## Cu2NdGeP (space group I4mm)
r2SCAN results
N(E) within ~0.2 eV of EF: 0.951 states/eV per atom
spin polarization near the Fermi level: 82.31 %
largest on-site spin moment: 2.984 Bohr magnetons

## TiRhPdGa (space group F-43m), on the lattice of MnRhPdGa
LDA results
N(E) within ~0.2 eV of EF: 0.853 states/eV per atom
avg. Fermi velocity vF: 2.676 10⁵ m/s

## NiCoMnV (space group Pmmm)
mBEEF results
remark: doubtful
N(E) within ~0.2 eV of EF: 0.616 states/eV per atom
avg. Fermi velocity vF: 3.430 10⁵ m/s
spin polarization near the Fermi level: -53.95 %
largest on-site spin moment: 2.935 Bohr magnetons

## ordered CdS0.2Te0.8 (space group C2/m)
r2SCAN results
N(E) within ~0.2 eV of EF: 0.234 states/eV per atom

## MoVTa4 (space group Amm2)
PBEsol results
N(E) within ~0.2 eV of EF: 1.230 states/eV per atom

## AuSbSe (space group C2/m), at 6 GPa
PBEsol results
N(E) within ~0.2 eV of EF: 0.315 states/eV per atom

## Fe2LaSi (space group P63/mmc)
PBEsol results
N(E) within ~0.2 eV of EF: 0.630 states/eV per atom
spin polarization near the Fermi level: 8.03 %
GH: 46.96 GPa
Young's modulus E in the Hill approximation: 123.7 GPa
C11: 247.4 GPa
C12: 103.8 GPa

## TaNbCo3Al3 (space group P4mm), +2% biaxial strain in the (001) plane, other dimensions held
PBEsol results
N(E) within ~0.2 eV of EF: 0.870 states/eV per atom
total energy per atom referenced to zero strain: 11.91 meV/atom
avg. in-plane stress (+ = tension): 6.967 GPa

## PtCoTi4 (space group P4/mmm)
LDA results
N(E) within ~0.2 eV of EF: 0.839 states/eV per atom
largest on-site spin moment: 0.000 Bohr magnetons
spin polarization near the Fermi level: -1.77 %

## Cu2CaO3 (space group Cmmm)
rev-vdW-DF2 results
N(E) within ~0.2 eV of EF: 0.332 states/eV per atom

## W5Nb4 (space group I4/mmm), +2.4% uniaxial strain along [110]
HSE06 results
N(E) within ~0.2 eV of EF: 0.496 states/eV per atom
total energy per atom referenced to zero strain: 4.881 meV/atom
uniaxial stress σ (positive in tension): 4.483 GPa

## Ir8Ge (space group I4/mmm), +2% biaxial strain in the (110) plane
MGGAC results
N(E) within ~0.2 eV of EF: 1.159 states/eV per atom

## PdPt7 (space group Fm-3m), at 6 GPa
HSE06 results
N(E) within ~0.2 eV of EF: 0.965 states/eV per atom

## Ga2ZnCu (space group Cmcm), -2% biaxial strain in the (010) plane
PBEsol results
N(E) within ~0.2 eV of EF: 0.264 states/eV per atom
total energy per atom referenced to zero strain: 5.883 meV/atom
avg. in-plane stress (+ = tension): -2.679 GPa

## PtTaS4 (space group P2/m)
LDA results
N(E) within ~0.2 eV of EF: 0.523 states/eV per atom

## InAgAuNi (space group F-43m)
r2SCAN results
N(E) within ~0.2 eV of EF: 0.415 states/eV per atom
avg. Fermi velocity vF: 8.829 10⁵ m/s